First-principles data

ordered Cd0.5Zn0.5O [Pna2_1], zinc on the cadmium site, defect formation energy minimized over growth conditions | r2SCAN with HSE06 band edges | defect formation energy with E_F halfway between the VBM and CBM: -0.07 eV